DFT results

According to r2SCAN, CuScSi in Pnma has a volume of 16 Å³/atom. At the r2SCAN level, neodymium aluminate(130) surface in Imma shows a surface energy of 1.7 J/m2. According to r²SCAN+rVV10, ZnRh<sub>2</sub>Sr<sub>2</sub> in P-3m1 has a density of 5.05 g/cm³, an energy above competing phases of 72 meV/atom, a cohesive energy of 3.72 eV/atom and a states at Fermi level of 0.68 per eV per atom. At the HSE06 level, Rh<sub>2</sub>CdS<sub>4</sub> in Fd-3m shows a computed least direct gap of 2.13 eV and a computed band gap with spin-orbit coupling of 1.96 eV. At the r2SCAN level, the (001) surface of Ta5C4 in I4/mmm shows a surface energy of 1.5 J/m2. At the r2SCAN level, WSc<sub>2</sub>O<sub>6</sub> in P2<sub>1</sub>/c shows a shear modulus of 58 GPa and a Young's modulus of 148 GPa. According to r2SCAN, Gd<sub>4</sub>BaSi<sub>3</sub>O<sub>13</sub> in P6<sub>3</sub> has a computed band gap of 4.2 eV. At the r2SCAN level, Pb<sub>2</sub>Sc<sub>3</sub>N<sub>2</sub>(0001) surface in R-3m shows a surface energy of 0.1 J/m2. According to PBEsol, Zr9Be8PbSi8Bi in P3m1 has a bulk modulus of 121 GPa. At the r2SCAN level, IrFe<sub>3</sub> in Fm-3m shows a volume of 13 Å³/atom. According to r²SCAN+rVV10, Sr<sub>3</sub>PBr<sub>3</sub> in I4<sub>1</sub>32 has a shear modulus of 15 GPa and a Young's modulus of 36 GPa. According to the study of adsorption in HSE06+D4 (starting from r²SCAN+rVV10's structures), chalcopyrite SnBeP<sub>2</sub>(100) surface (slab: large) has an adsorption energy of CO by HSE06+D4 of -1.14 eV. According to HSE06, Mg3ZnTe4 in Pmn21 has a computed least direct gap of 2.98 eV, a computed band gap with spin-orbit coupling of 2.68 eV, a density of 4.13 g/cm³ and an energy above competing phases of 9 meV/atom. At the r²SCAN+rVV10 level, BaSb<sub>3</sub> in C2/m shows a volume of 35 Å³/atom. According to r2SCAN, FeNi2Si3 in P-3m1 has a formation energy of -0.2 eV/atom. At the r2SCAN level, Cu<sub>2</sub>Pt<sub>4</sub>Rh in R-3m shows a density of 16.96 g/cm³, an energy above competing phases of 40 meV/atom, a cohesive energy of 5.21 eV/atom and a states at Fermi level of 1.03 per eV per atom. According to r2SCAN, AlGe3V8O16 in P-4m2 has a net magnetic moment of 0.0 μB/atom. According to r2SCAN, KSc3Hf2N6 in P-3m1 has a volume of 13 Å³/atom. As measured, AlPO4 (phase not stated) has an optical gap of 8.1 eV. According to TASK, CrVO4-type aluminum phosphate has a computed band gap of 7.7 eV. According to r2SCAN, Ta<sub>4</sub>RuN<sub>3</sub>(10-11) surface in P-6m2 has a surface energy of 2.8 J/m2. According to r²SCAN+rVV10, CsSiF<sub>5</sub>(01-18) surface in R3m has a surface energy of 0.1 J/m2. According to r2SCAN, WYN<sub>3</sub>(100) surface in Pnma has an ionization energy of 5.9 eV. At the PBE0 level, Al<sub>7</sub>YLu<sub>8</sub>O<sub>24</sub> in P-1 (no spin) shows a density of 8.21 g/cm³. According to HSE06, ULa<sub>2</sub>O<sub>6</sub> in Fddd has a computed least direct gap of 3.14 eV. At the r2SCAN level, Ga<sub>8</sub>Ir<sub>4</sub>B in I4<sub>1</sub>/acd shows a computed band gap of 0.0 eV. At the r2SCAN level, Pt<sub>2</sub>Cr in I4/mmm shows a largest atomic moment of 2.82 μB, a magnetisation of 0.00 T, a size of the spin polarisation at Fermi level of 0.00 % and a lead of parallel spins over the best other order of -382 meV per magnetic atom. According to r²SCAN+rVV10, Nb<sub>2</sub>SnS<sub>4</sub> in R-3m has a bulk modulus of 60 GPa. At the r²SCAN+rVV10 level, NaAs in P2<sub>1</sub>/c shows a density of 3.54 g/cm³, an energy above competing phases of -31 meV/atom and a cohesive energy of 2.61 eV/atom. According to r2SCAN, ScMn<sub>4</sub>N<sub>5</sub> in Immm has a bulk modulus of 197 GPa. At the HSE06 level, Sn2Nb2O7 in C2/m shows a computed least direct gap of 3.06 eV, a density of 5.57 g/cm³ and an energy above competing phases of 98 meV/atom. According to r2SCAN, ZnBe<sub>3</sub>Po<sub>4</sub> in P-43m has a volume of 27 Å³/atom. At the HSE06 level, BeZnMg<sub>2</sub>Te<sub>4</sub> in I-42m shows a computed least direct gap of 2.80 eV.